According to r2SCAN, NiSO4·H2O in C2/c has a G (polycrystalline average) of 35.0 GPa, a Young's modulus of a randomly oriented polycrystal of 90.2 GPa, a polycrystalline Poisson's ratio ν of 0.288, an elastic stiffness c11 of 174 GPa, an elastic stiffness c12 of 75.2 GPa and an elastic stiffness c13 of 42.9 GPa.

At the vdW-DF-cx level, Cd$_{12}$Ge$_{17}$B$_8$O$_{58}$ in P$\bar{4}$ shows a formation enthalpy of -1.79 eV/atom.

According to PBE+D3, rock-salt PbTe in Fm-3m has a calculated minimum direct band gap of 0.74 eV. In experiments on it, the smallest direct gap is 0.32 eV (rocksalt, 300 K, direct).

According to PBEsol, monoclinic aluminium molybdate (remark: of the electrons alone, at long wavelengths) has a real part of the refractive index of 1.78 and a n$_{max}$ − n$_{min}$ of 0.0235.